First-principles data

| formula | space group | theory | optical reflectivity R at 450 nm [%] | optical reflectivity R at 550 nm [%] | optical reflectivity R at 633 nm [%] | optical reflectivity R at 650 nm [%] |
|---|---|---|---|---|---|---|
| Nb3Au2 | I4/mmm | r²SCAN | 57 | 57 | 54 | 54 |
| TaCo | P63/mmc | r²SCAN | 54 | 57 | 59 | 59 |
| InGa | Pmmn | r²SCAN | 90 | 90 | 91 | 91 |
| Ti3NSe | Cmcm | r²SCAN | 52 | 56 | 57 | 57 |
| NbW5 | Cmmm | r²SCAN | 52 | 55 | 59 | 60 |
| Ce2TaMoN6 | P21/c | r²SCAN | 41 | 45 | 45 | 46 |
| SrBi2As2 | R-3m | r2SCAN+rVV10 | 47 | 47 | 40 | 38 |
| SrYSb | I4/mmm | r2SCAN+rVV10 | 39 | 33 | 25 | 25 |
| Sr2Au4Ge3Sb | P-4m2 | r²SCAN | 47 | 44 | 49 | 52 |
| Ga | Cmcm | r²SCAN | 85 | 83 | 80 | 79 |
| TiNi7 | P-6m2 | r²SCAN | 60 | 60 | 60 | 60 |
| TaPd9Zn2 | P4/mmm | r²SCAN | 61 | 67 | 64 | 63 |